First-principles data

Compound  Space group  Theory  Result
Sc₂MgCo₅B₂  P4/mbm  r²SCAN  average QTAIM charge of Sc 1.54 e; average QTAIM charge of Mg 1.55 e; average QTAIM charge of Co -0.71 e; average QTAIM charge of B -0.55 e
Ba₃Zn₃Ga₂  Cmcm  r²SCAN  average QTAIM charge of Ba 1.11 e; average QTAIM charge of Zn -0.61 e; average QTAIM charge of Ga -0.75 e
antimony selenide  R3̄c  r²SCAN+rVV10  average QTAIM charge of Sb 1.06 e; average QTAIM charge of Se -0.70 e
LaRh₂Ga₂  P4/nmm  r²SCAN  average QTAIM charge of La 1.61 e; average QTAIM charge of Rh -1.01 e; average QTAIM charge of Ga 0.20 e
V2Ru3Zn  P4/mmm  r²SCAN  average QTAIM charge of V 1.19 e; average QTAIM charge of Ru -0.87 e; average QTAIM charge of Zn 0.25 e
V₆WAl  Amm2  r²SCAN  average QTAIM charge of V 0.26 e; average QTAIM charge of W -1.47 e; average QTAIM charge of Al -0.06 e
HP-potassium triborate  -  r²SCAN  average QTAIM charge of K 0.89 e; average QTAIM charge of B 2.44 e; average QTAIM charge of O -1.64 e
RbKRuF₆  P312  r²SCAN  average QTAIM charge of Rb 0.94 e; average QTAIM charge of K 0.91 e; average QTAIM charge of Ru 2.20 e; average QTAIM charge of F -0.68 e
Sr₆Cu(CN₂)₂N₃  P2₁/c  r²SCAN  average QTAIM charge of Sr 1.47 e; average QTAIM charge of Cu 0.07 e; average QTAIM charge of C 1.58 e; average QTAIM charge of N -1.72 e
MoZn₅Al₈  I4̄m2  r²SCAN  average QTAIM charge of Mo -3.21 e; average QTAIM charge of Zn -0.50 e; average QTAIM charge of Al 0.72 e
NiAsTe  P2₁/c  r²SCAN  average QTAIM charge of Ni 0.11 e; average QTAIM charge of As -0.07 e; average QTAIM charge of Te -0.03 e
BaLu₂Si₃O₁₀  P2₁/m  r²SCAN  average QTAIM charge of Ba 1.67 e; average QTAIM charge of Lu 2.27 e; average QTAIM charge of Si 3.32 e; average QTAIM charge of O -1.62 e
Ti₅TaC₃  C2/m  r²SCAN  average QTAIM charge of Ti 1.31 e; average QTAIM charge of Ta 0.47 e; average QTAIM charge of C -2.34 e
SrIn₆Sn₄  P6̄m2  r²SCAN  average QTAIM charge of Sr 1.38 e; average QTAIM charge of In 0.09 e; average QTAIM charge of Sn -0.47 e
ScNi₄B  P6/mmm  r²SCAN  average QTAIM charge of Sc 1.66 e; average QTAIM charge of Ni -0.34 e; average QTAIM charge of B -0.28 e
Cs2U3Po2O14  P-1  r²SCAN  average QTAIM charge of Cs 0.90 e; average QTAIM charge of U 3.04 e; average QTAIM charge of Po 2.35 e; average QTAIM charge of O -1.11 e